Computed values

Compound  Symmetry  Case  Theory  Remark  Result
ordered Hg0.25Zn0.75S  Pmn21, #31  -  r²SCAN  -  maximum polar-mode LO frequency ωLO 340 1/cm
BaPtSi  P213, #198  -  r²SCAN  -  Drude plasma frequency 2.5 eV; root-mean-square Fermi velocity 0.53 ×10⁶ m/s; electronic density of states N(EF) for both spin directions 0.21 per eV per atom; EPC constant λ 0.17; electron-phonon coupling parameter for transport 0.16; median phonon energy weighted by α_tr²F(ω)/ω 13 meV
C3H12Li2N6O7S  C2/c, #15  -  r²SCAN and r²SCAN+rVV10  -  maximum polar-mode LO frequency ωLO 3608 1/cm
cubic K2SiF6  Fm-3m  electrons  r²SCAN+SOC  -  S at carrier concentration 1e+18 cm⁻³ and T = 600 K -510 uV/K; S at carrier concentration 1e+19 cm⁻³ and T = 600 K -314 uV/K; S at carrier concentration 1e+20 cm⁻³ and T = 600 K -136 uV/K
AgIn3P2Te2  P-4m2, #115  -  r²SCAN+SOC  The undoped crystal's own electrons and holes change the coefficient by 10 μV/K or more up to 10¹⁹ per cm³ at 600 K and up to 10²⁰ at 900 K, and the second set's often at heavier doping and lower temperature too. Those values, of which some even have their sign reversed, hang on the gap, and on giving electrons and holes the same relaxation time. r2SCAN usually makes a gap too narrow. HSE06 gives these bands a gap of 0.60 eV  undoped conductivity σ along lattice vector a divided by scattering time τ at room temperature 0.0081 ×10¹⁸ per Ω m s; undoped conductivity σ along lattice vector a divided by scattering time τ at 600 K 0.30 ×10¹⁸ per Ω m s; undoped conductivity σ along lattice vector a divided by scattering time τ at 900 K 1.2 ×10¹⁸ per Ω m s; σc/τ (undoped, 300 K) 0.0053 ×10¹⁸ per Ω m s; σc/τ (undoped, 600 K) 0.21 ×10¹⁸ per Ω m s; σc/τ (undoped, 900 K) 0.87 ×10¹⁸ per Ω m s
Sr2CaP4  Fdd2, #43  -  HSE06+SOC  -  undoped conductivity σ along lattice vector a divided by scattering time τ at 900 K 0.00058 ×10¹⁸ per Ω m s; undoped conductivity σ along lattice vector b divided by scattering time τ at 900 K 0.0017 ×10¹⁸ per Ω m s; σc/τ (undoped, 900 K) 0.0018 ×10¹⁸ per Ω m s
EuIr2P2  P3221, #154  -  r²SCAN and PBEsol+U  -  electronic dielectric constant 34.3; ε0 − ε∞ 15.2; n 5.86; Δn 0.713; sub-gap reflectivity R 0.502; electronic dipole polarizability 20.0 Å³ per formula unit
CaAg2S2  P-3m1, #164  mobile electrons  r²SCAN+SOC  -  S at carrier concentration 1e+18 cm⁻³ and T = 900 K -445 uV/K; S at carrier concentration 1e+19 cm⁻³ and T = 900 K -254 uV/K; S at carrier concentration 1e+20 cm⁻³ and T = 900 K -99 uV/K
Cu2HgSiTeS3  Cm, #8  -  r²SCAN  -  minimum Si–S interatomic distance 2.15 Å; minimum Cu–S interatomic distance 2.31 Å; minimum Si–Te interatomic distance 2.51 Å; minimum Hg–S interatomic distance 2.55 Å
SnP2Se3S3  R3, #146  calculated at 300 K  r²SCAN+rVV10  -  intragranular κ_lat along the a axis (grain size 100 nm) 2.5 W m⁻¹ K⁻¹; lattice thermal conductivity along the b axis within a single 100 nm grain 2.5 W m⁻¹ K⁻¹; lattice thermal conductivity along the c axis within a single 100 nm grain 0.72 W m⁻¹ K⁻¹
In3GaP4  P-43m, #215  -  HSE  -  electronic dielectric constant 9.16; n 3.03; Δn 0.000; sub-gap reflectivity R 0.253; electronic dipole polarizability 33.9 Å³ per formula unit
EuIBr  Pnma  at 300 K  r²SCAN+rVV10  -  median phonon MFP for thermal transport 7.6 nm; v_median of heat-carrying phonons 1.6 km/s; median relaxation time of heat-carrying phonons 4.3 ps